r²SCAN gives ScAg3 (Pmmn) a stiffness coefficient c11 of 176 GPa, a stiffness coefficient c12 of 64.9 GPa, a stiffness coefficient c13 of 59.6 GPa, a stiffness coefficient c22 of 139 GPa, a stiffness coefficient c23 of 83.0 GPa and a stiffness coefficient c33 of 165 GPa.
r2SCAN+rVV10 predicts that BaAuSbTe3 (P2_1/m, no. 11) has an average Ba Bader charge of 1.38 e, an average Au Bader charge of -0.29 e, an average Sb Bader charge of 0.74 e and an average Te Bader charge of -0.61 e.
r²SCAN predicts that YAgSnS4 (Imma, no. 74) has a B0 of 63 GPa.
r²SCAN gives ScPdGa3 (Pm-3m) a B0 of 110 GPa.
r²SCAN gives Zr4Pd3Pt (Pm, no. 6) a B0 of 152 GPa.
r²SCAN predicts that Li2NbS3 (P-1, no. 2) has an effective mass of electrons at an angle of 23° to [1−10] of 0.62 mₑ, an effective mass of electrons at an angle of 9° to [01−1] of 0.99 mₑ and an effective mass of electrons at an angle of 2° to [111] of 9.0 mₑ.
r²SCAN predicts that K3PmDy2O6 (C2/m, no. 12) has an effective mass of electrons at an angle of 6° to [101] of 0.67 mₑ, an effective electron mass in the b direction of 0.70 mₑ and an effective mass of electrons at an angle of 10° to [10−1] of 0.72 mₑ.
r2SCAN+rVV10 predicts that ZnInAsTe (R3m) has a linear pressure coefficient of Eg of 81.0 meV/GPa, a calculated V(dE_g/dV) of -4.51 eV, a calculated hydrostatic deformation potential of the lowest direct gap (dE/d ln V) of -4.51 eV and a bulk modulus of 55.7 GPa.
r²SCAN predicts that MoCr2Ga (Ama2, no. 40) has a TCW of -1700 K.
r²SCAN predicts that CaMg9Au3 (C2/m) has an Im ε_inter at ħω = 3 eV of 6.0 and an Im ε_inter at ħω = 5 eV of 2.6.
r2SCAN+rVV10 predicts that HgIn2Se3S (P1, no. 1) has a conduction-band density-of-states effective mass of 0.13 mₑ, a NC (300 K) of 1.2e+18 cm^-3, a splitting between the lowest and second-lowest conduction bands of 1.86 eV, a mh* of 0.73 mₑ, a valence-band density-of-states effective mass of 1.4 mₑ and an effective density of states in the valence band at room temperature of 4.1e+19 cm^-3.
r2SCAN+rVV10 predicts that C2H3O3PPb (R-3, no. 148) has a Vzz(Pb) of -20.9 ×10²¹ V/m², an asymmetry parameter of the electric field gradient at Pb of 0.30, a Vzz(P) of 0.99 ×10²¹ V/m² and an asymmetry parameter of the electric field gradient at P of 0.28.
r²SCAN predicts that Sr2AgIn8 (P4/mmm, no. 123) has a shear modulus G of 20.9 GPa, an elastic modulus of 53.5 GPa, a Poisson's ratio of 0.28, a crystal density of 6.73 g/cc, a bulk modulus of 40.9 GPa and a universal elastic anisotropy index of 0.11.
r2SCAN+rVV10 predicts that Sr6Te3SeS2 (C2/m, no. 12) has a calculated energy band gap of 2.0 eV.
r2SCAN + SOC gives Sr2ZnSbN (P2_1/m, no. 11) an Eg (r2SCAN+SOC) of 0.67 eV.
r²SCAN predicts that Ba4PdTaO8 (Cmmm, no. 65) has an E_above_hull of 11 meV/atom, an atomization energy per atom of 5.77 eV/atom, a crystal density of 7.10 g/cc and a ΔEf with SOC of -2.699 eV/atom.
r2SCAN+U+rVV10 gives Mn2BrF3 (P-3m1, no. 164) an average Mn Bader charge of 1.58 e, an average Br Bader charge of -0.65 e and an average F Bader charge of -0.83 e.
r²SCAN gives Li5Mg7 (C2/m, no. 12) a V/N of 21 Å3/atom.
r²SCAN predicts that Au7Bi2 (R-3m) has a hyperbolic bandwidth of 0.00 eV and a mean interband ε″ (800–2500 nm) of 49.
r²SCAN predicts that LaRh2Ga3 (Cmcm) has a mean atoms-in-molecules (AIM) basin volume for La of 22.6 Å^3, a mean atoms-in-molecules (AIM) basin volume for Rh of 19.6 Å^3 and a mean atoms-in-molecules (AIM) basin volume for Ga of 15.8 Å^3.
r²SCAN predicts that Sc3HfIr12 (P4/mmm, no. 123) has a Drude plasma frequency of 5.54 eV, an RMS Fermi velocity of 4.05 ×10⁵ m/s, a ρλ of 7.46 ×10⁻¹⁶ Ω m², an ωp,min of 5.00 eV, a ħω_p (max) of 5.79 eV and a ρ × λ (best axis) of 6.82 ×10⁻¹⁶ Ω m².
r²SCAN predicts that SmFeB4 (Pbam, no. 55) has a Drude plasma frequency of 2.20 eV, an RMS Fermi velocity of 2.95 ×10⁵ m/s, a ρλ of 32.1 ×10⁻¹⁶ Ω m², an ωp,min of 1.92 eV, a ħω_p (max) of 2.61 eV and a ρ × λ (best axis) of 21.3 ×10⁻¹⁶ Ω m².
r²SCAN gives Fe3Ni4Rh (Pmma, no. 51) a resistivity × MFP, worst axis of 12.7 ×10⁻¹⁶ Ω m² and a spin polarization of the current of 72 %.
r2SCAN+U predicts that double perovskite LiLa2MoO6 has a Vzz(Li) of 0.092 ×10²¹ V/m², an asymmetry parameter of the electric field gradient at Li of 0.27, a size of the Li NMR quadrupolar coupling CQ of 0.089 MHz, a highest Li NQR frequency of 0.045 MHz, a Vzz(La) of -11.4 ×10²¹ V/m² and an asymmetry parameter of the electric field gradient at La of 0.19.